DFT results

Formula; Case; Method; Core-level Ir 4f7/2 binding energy (from the Fermi level, calibrated to one measured line) [eV]; Core-level Ir 4f7/2 binding-energy shift (relative to the substrate's own line) [eV]; Initial-state part of the Ir 4f7/2 shift (relative to the substrate's own line) [eV]; Final-state (screening) part of the Ir 4f7/2 shift (relative to the substrate's own line) [eV]
clean Ir(111) surface; "surface Ir atom (bonded to 9 Ir, and to C of the adsorbate; 0.1 Å above the adsorbate-free surface's top heavy atom; one of 2 alike) beside intact adsorbed C2H4, adsorption density 0.98 nm⁻²"; r2SCAN ΔSCF on r2SCAN+rVV10 geometries; 60.43; -0.38; -0.47; 0.09